compound; symmetry; system; theory; remark; result
Co4GeSi; #123; lattice parameters set to Pt4GeSi values; r2SCAN meta-GGA; -; "density of states within about 0.2 eV of the Fermi level 0.644 states/eV per atom; spin polarisation near the Fermi level -3.99 %; largest spin moment on one atom 1.534 μB"
rock-salt LaO; #225; (001) plane strained biaxially by +3%, remaining dimensions unchanged; HISS+SOC; -; "density of states within about 0.2 eV of the Fermi level 0.421 states/eV per atom; mean Fermi velocity 8.736 10⁵ m/s"
Nb2Ru3Co; R-3m; on the lattice of Nb2Fe3Co; HSE06 hybrid DFT; -; density of states within about 0.2 eV of the Fermi level 0.885 states/eV per atom
GeMo3; #123; -; r2SCAN meta-GGA; -; "density of states within about 0.2 eV of the Fermi level 0.923 states/eV per atom; mean Fermi velocity 4.198 10⁵ m/s; Drude plasma energy (mean over directions) 6.172 eV; Drude plasma energy (in the basal plane) 6.104 eV; Drude plasma energy (along c) 6.306 eV; resistivity times mean free path, ρλ (mean over directions) 6.815 10⁻¹⁶ Ω m²"
AsHfPZr; #186; -; HSE06 hybrid DFT; -; density of states within about 0.2 eV of the Fermi level 0.188 states/eV per atom
MoNZr; #129; under 16 GPa pressure; optB88-vdW; -; density of states within about 0.2 eV of the Fermi level 0.411 states/eV per atom
β-Sn; I41/amd; -1.5% uniaxial strain along [110]; r2SCAN meta-GGA; -; "density of states within about 0.2 eV of the Fermi level 0.439 states/eV per atom; mean Fermi velocity 13.23 10⁵ m/s; Drude plasma energy (mean over directions) 8.951 eV; resistivity times mean free path, ρλ (mean over directions) 8.820 10⁻¹⁶ Ω m²; energy relative to the unstrained cell 1.373 meV/atom; uniaxial stress, positive in tension -1.187 GPa"
LaNi2ScSn2; #164; -; HSE06 hybrid DFT; -; density of states within about 0.2 eV of the Fermi level 0.316 states/eV per atom
MoPt3; #123; -; GGA-PBEsol; -; "density of states within about 0.2 eV of the Fermi level 0.777 states/eV per atom; mean Fermi velocity 5.224 10⁵ m/s; Drude plasma energy (mean over directions) 6.972 eV; Drude plasma energy (in the basal plane) 7.689 eV; Drude plasma energy (along c) 5.252 eV; resistivity times mean free path, ρλ (mean over directions) 6.503 10⁻¹⁶ Ω m²"
BaCaCu2Ga2; #164; -; r2SCAN meta-GGA; -; "density of states within about 0.2 eV of the Fermi level 0.757 states/eV per atom; Drude plasma energy (mean over directions) 4.217 eV; Drude plasma energy (in the basal plane) 5.045 eV; Drude plasma energy (along c) 1.564 eV; resistivity times mean free path, ρλ (mean over directions) 14.11 10⁻¹⁶ Ω m²; resistivity times mean free path, ρλ (in the basal plane) 9.967 10⁻¹⁶ Ω m²"
Cu5W; #155; -; PBEsol+SOC; doubtful: the cells may be in different spin or electronic states, so their differences needn't come from the stated change; density of states within about 0.2 eV of the Fermi level 0.859 states/eV per atom
Ag4CdCu; #12; -; HSE06 hybrid DFT; -; "density of states within about 0.2 eV of the Fermi level 0.237 states/eV per atom; shear modulus (Hill average) 23.28 GPa; Young's modulus (Hill average) 64.23 GPa; Poisson's ratio (Hill average) 0.379; longitudinal speed of sound in a polycrystal 3.506 km/s; transverse speed of sound in a polycrystal 1.547 km/s"